Simulation summary

diamond (carbon), substitutional Hf atom, spin-1/2 center with charge +1, near-Cs symmetry
functional: DD-PBE0 on HSE06 geometries
integrated spin density summed over all C sites: 0.86 electrons
integrated spin density summed over all Hf sites: 0.14 electrons

monoclinic ZrO2 (P21/c), C on O's site next to Cl on O's site, charge -2, spin 1/2, on the O site with 4 Zr at a mean 2.21 Å and the O site with 3 Zr at a mean 2.09 Å, about C1 symmetry
functional: r2SCAN on HSE06 geometries
integrated spin density summed over all C sites: 0.00 electrons
integrated spin density summed over all Cl sites: 0.01 electrons
integrated spin density summed over all O sites: 0.28 electrons
integrated spin density summed over all Zr sites: 0.70 electrons

4H-silicon carbide, Mo-for-Si substitution, 4H, charge 0, S = 1, quasi-cubic Si site, approx. C_3v symmetry
functional: r2SCAN on HSE06 geometries
integrated spin density summed over all C sites: 0.22 electrons
integrated spin density summed over all Mo sites: 1.52 electrons
integrated spin density summed over all Si sites: 0.27 electrons

cubic indium oxide, C-for-O substitution complexed with a H interstitial, 0 charge state, S = 1/2, symmetry close to C1
functional: HSE06
remark: this charge is never the stable one
integrated spin density summed over all C sites: 0.65 electrons
integrated spin density summed over all H sites: 0.07 electrons
integrated spin density summed over all In sites: 0.06 electrons
integrated spin density summed over all O sites: 0.22 electrons

monoclinic hafnium oxide (P2₁/c), C-for-O substitution complexed with a Sc-for-Hf substitution, charge state +1, S = 1, O site with 3 Hf neighbors at 2.08 Å on average, approximate C1 symmetry
functional: r2SCAN on HSE06 geometries
remark: the ground state is unsure
integrated spin density summed over all C sites: 1.20 electrons
integrated spin density summed over all Hf sites: 0.17 electrons
integrated spin density summed over all O sites: 0.52 electrons
integrated spin density summed over all Sc sites: 0.10 electrons

HZO (HfZrO₄) (Pc), C-for-O substitution complexed with a F-for-O substitution, polar orthorhombic phase, Hf and Zr in alternating (001) planes, charge state 0, S = 1/2, at the O site with 1 Hf and 2 Zr neighbours (mean 2.11 Å) and the O site with 2 Hf and 2 Zr neighbours (mean 2.19 Å), approximate C1 symmetry
functional: r2SCAN on HSE06 geometries
remark: this charge is never the stable one
integrated spin density summed over all C sites: 0.67 electrons
integrated spin density summed over all F sites: 0.00 electrons
integrated spin density summed over all Hf sites: 0.05 electrons
integrated spin density summed over all O sites: 0.20 electrons
integrated spin density summed over all Zr sites: 0.08 electrons